Calculated properties

crystal  space group  case  functional  remark  result
α-quartz SiO2  P3221, no. 154  oxygen interstitial neighboring substitutional phosphorus on the silicon site, charge 0, spin 1/2, about C2 symmetry, nucleus: O with 1 Si at 1.61 Å and 1 P at 1.65 Å, 2.14 Å from the atom with the most spin, mean of 2 alike  r2SCAN on HSE06 geometries  in a test radical the isotropic part was over 25% off the all-electron value  ¹⁷O isotropic hyperfine coupling constant -24.0 MHz; anisotropic ¹⁷O hyperfine coupling constant b (A∥ = a + 2b) -24.2 MHz
α-Al2O3  R-3c  F on O's site next to a vacancy of Al, charge 0, spin 1, about C1 symmetry, nucleus: O with 4 Al at 1.86 to 2.07 Å, 2.28 Å from the atom with the most spin  DD-PBE0 on HSE06 geometries  -  ¹⁷O isotropic hyperfine coupling constant -18.5 MHz; anisotropic ¹⁷O hyperfine coupling constant b (A∥ = a + 2b) -11.3 MHz; C_Q(¹⁷O) 3.29 MHz; net spin within the atom's Voronoi cell 0.127 electrons
rutile GeO2  P42/mnm  vacancy of Ge, charge 0, spin 1, about Cs symmetry, nucleus: O with 3 Ge at 1.83 to 1.90 Å, 4.49 Å from the atom with the most spin, mean of 2 alike  PBEsol on HSE06 geometries  a lower, rearranged state exists; the state is in doubt; the ground state is unsure  ¹⁷O isotropic hyperfine coupling constant -4.18 MHz; anisotropic ¹⁷O hyperfine coupling constant b (A∥ = a + 2b) -1.17 MHz; C_Q(¹⁷O) 7.37 MHz; net spin within the atom's Voronoi cell 0.013 electrons
HfSiO4  I41/amd, no. 141  substitutional nitrogen on the oxygen site, charge +2, spin 1/2, about C1 symmetry, nucleus: O with 1 N at 1.41 Å, 1 Si at 1.77 Å and 2 Hf at 2.46 to 2.49 Å, 1.41 Å from the atom with the most spin  r2SCAN on HSE06 geometries  a lower, rearranged state exists; in a test radical the isotropic part was over 25% off the all-electron value  ¹⁷O isotropic hyperfine coupling constant -24.2 MHz; anisotropic ¹⁷O hyperfine coupling constant b (A∥ = a + 2b) -13.4 MHz
m-ZrO2  -  substitutional titanium on the zirconium site, charge +2, spin 1, about C1 symmetry, nucleus: O with 3 Zr at 2.06 to 2.14 Å, 4.99 Å from the atom with the most spin  DD-PBE0 on HSE06 geometries  a lower, rearranged state exists  ¹⁷O isotropic hyperfine coupling constant -2.78 MHz; anisotropic ¹⁷O hyperfine coupling constant b (A∥ = a + 2b) -3.62 MHz; net spin within the atom's Voronoi cell 0.041 electrons
monoclinic HfO2  P21/c  N on O's site next to Si on Hf's site, charge 0, spin 1/2, on the O site with 4 Hf at a mean 2.20 Å, about C1 symmetry, nucleus: O with 1 Si at 1.65 Å and 2 Hf at 2.07 to 2.16 Å, 2.65 Å from the atom with the most spin  HSE06 hybrid DFT  this charge is never the stable one  ¹⁷O isotropic hyperfine coupling constant -5.85 MHz; anisotropic ¹⁷O hyperfine coupling constant b (A∥ = a + 2b) -3.29 MHz; C_Q(¹⁷O) -2.61 MHz; η 0.47; net spin within the atom's Voronoi cell 0.018 electrons; s-projected spin magnetization within the atom's PAW sphere 0.001 electrons
InGaZnO4  P2/m, no. 10  substitutional iridium on the gallium site, Ga and Zn ordered in rows, charge +3, spin 1/2, about Cs symmetry, nucleus: O with 1 Ir at 1.92 Å and 3 In at 2.30 to 2.33 Å, 1.92 Å from the atom with the most spin  r2SCAN on HSE06 geometries  in a test radical the isotropic part was over 25% off the all-electron value  ¹⁷O isotropic hyperfine coupling constant -13.3 MHz; anisotropic ¹⁷O hyperfine coupling constant b (A∥ = a + 2b) -16.6 MHz
hexagonal La2O3  -  oxygen divacancy, charge -3, spin 3/2, on the O site with 4 La at a mean 2.39 Å and the O site with 4 La at a mean 2.39 Å, about C2h symmetry, nucleus: O with 4 La at 2.35 to 2.45 Å, 4.59 Å from the atom with the most spin, mean of 2 alike  PBEsol on HSE06 geometries  the ground state is unsure  ¹⁷O isotropic hyperfine coupling constant -0.22 MHz; anisotropic ¹⁷O hyperfine coupling constant b (A∥ = a + 2b) -0.66 MHz; net spin within the atom's Voronoi cell 0.035 electrons
MgO  -  substitutional phosphorus on the oxygen site, charge +1, spin 1, about D3d symmetry, nucleus: O with 6 Mg at 2.10 to 2.16 Å, 2.96 Å from the atom with the most spin, mean of 6 alike  HSE06 hybrid DFT  -  ¹⁷O isotropic hyperfine coupling constant -12.6 MHz; anisotropic ¹⁷O hyperfine coupling constant b (A∥ = a + 2b) -6.36 MHz; C_Q(¹⁷O) 0.94 MHz; η 0.57; net spin within the atom's Voronoi cell 0.076 electrons; s-projected spin magnetization within the atom's PAW sphere 0.004 electrons
bixbyite In2O3  Ia-3, no. 206  substitutional nitrogen on the oxygen site neighboring substitutional germanium on the indium site, charge +3, spin 1/2, on the In site with 6 O at a mean 2.19 Å, about C1 symmetry, nucleus: O with 1 Ge at 1.93 Å and 3 In at 2.19 to 2.28 Å, 2.87 Å from the atom with the most spin  DD-PBE0 on HSE06 geometries  -  ¹⁷O isotropic hyperfine coupling constant -6.24 MHz; anisotropic ¹⁷O hyperfine coupling constant b (A∥ = a + 2b) -3.14 MHz; C_Q(¹⁷O) -3.44 MHz; net spin within the atom's Voronoi cell 0.017 electrons
HfZrO4  Pc, no. 7  substitutional lanthanum on the zirconium site, polar orthorhombic phase, Hf and Zr in alternate (001) planes, charge +1, spin 1, about C1 symmetry, nucleus: O with 1 Zr at 2.02 Å, 1 Hf at 2.13 Å, 1 O at 2.31 Å and 1 La at 2.51 Å, 2.31 Å from the atom with the most spin  PBEsol on HSE06 geometries  a lower, rearranged state exists; the defect's images may have set the spin's place  ¹⁷O isotropic hyperfine coupling constant -13.2 MHz; anisotropic ¹⁷O hyperfine coupling constant b (A∥ = a + 2b) -25.5 MHz; C_Q(¹⁷O) -5.03 MHz; net spin within the atom's Voronoi cell 0.333 electrons
beta-Ga2O3  C2/m  Zn on Ga's site, charge +1, spin 1, on the Ga site with 4 O at a mean 1.84 Å, about Cs symmetry, nucleus: O with 3 Ga at 1.87 to 2.03 Å, 2.37 Å from the atom with the most spin, mean of 2 alike  r2SCAN on HSE06 geometries  in a test radical the isotropic part was over 25% off the all-electron value  ¹⁷O isotropic hyperfine coupling constant -30.3 MHz; anisotropic ¹⁷O hyperfine coupling constant b (A∥ = a + 2b) -21.1 MHz
anatase TiO2  I41/amd  vacancy of Ti, charge 0, spin 1, about C1 symmetry, nucleus: O with 1 O at 1.21 Å and 2 Ti at 2.47 to 2.69 Å, 1.21 Å from the atom with the most spin  DD-PBE0 on HSE06 geometries  the state is in doubt  ¹⁷O isotropic hyperfine coupling constant -30.0 MHz; anisotropic ¹⁷O hyperfine coupling constant b (A∥ = a + 2b) 41.4 MHz; C_Q(¹⁷O) -9.09 MHz; net spin within the atom's Voronoi cell 0.889 electrons